Compound  Case  Theory  Remark  Result
Ir(acac)3/SiH2I2 thermal ALD process for IrSi on Si-terminated IrSi(011) (b < a < c)  doses: 10 Pa for 2 s then 100 Pa for 10 s, with 5 s purges, acac: acetylacetonate  a mean-field microkinetic model on r²SCAN+rVV10//rev-vdW-DF2 (worse than guessing on published processes)  this model missed its lab check; growth from the precursor alone may be false; the model has no sink for the precursor's carbon, so any that stays limits growth; some by-products' volatility is assumed; no growth of IrSi, with solid SiO2 favoured; that may be false, as this functional puts deposition too far uphill; not yet steady  net Ir GPC at 100 °C 0.00 atoms/nm²; net Si GPC at 100 °C 0.00 atoms/nm²
thermal ALD of Ir on Ir(211) using CpIr(COD) and H2  doses: 10 Pa for 2 s then 100 Pa for 10 s, with 5 s purges, cod: 1,5-cyclooctadiene  a mean-field microkinetic model on r²SCAN+rVV10//rev-vdW-DF2 (worse than guessing on published processes)  this model missed its lab check; every site acts as a step edge in the model; the model has no sink for the precursor's carbon, so any that stays limits growth; no growth of Ir, with solid C favoured; that may be false, as this functional puts deposition too far uphill  net Ir GPC at 100 °C 0.00 atoms/nm²